According to ωB97M-V/SMD//B3LYP-D4, the fourth transition state in the aqueous oxidation of the Ge-Si bond of GeH(OH)2-SiH3 (a cluster model of SiGe) by H2O2 with HCl (3 further explicit waters, etchant at 1 mol/L, its parts already together, multistep oxidation; at this point: Ge-O forms, O-O breaks and 2 H transfers) has a net atomic charge of the germanium centre from intrinsic atomic orbitals of 0.61 e, an IAO partial charge of the leaving silicon atom of 1.02 e and a Wiberg bond index of the forming Ge–O bond of 0.23.

According to ωB97M-V/SMD//B3LYP-D4, the intermediate in the aqueous cleavage of the Ge-H bond of GeH3-H by NH2O⁻ (3 further explicit waters, etchant at 1 mol/L, direct path with no adduct; at this point: with the bond broken and a new group on the center) has a net atomic charge of the germanium centre from intrinsic atomic orbitals of 0.81 e, an IAO partial charge of the leaving hydrogen atom of -0.63 e and a Ge–O Wiberg index for the newly created bond of 0.68.

At the ωB97M-V/SMD//B3LYP-D4 level, the second intermediate in the aqueous cleavage of the Ge-Ge bond of GeH2(GeH3)-GeH3 (a cluster model of germanium) by F⁻ (2 further explicit waters, etchant at 1 mol/L, direct path with no adduct; at this point: with the bond broken and a new group on the center) shows a net atomic charge of the germanium centre from intrinsic atomic orbitals of 0.71 e and an IAO partial charge of the leaving germanium atom of -0.40 e.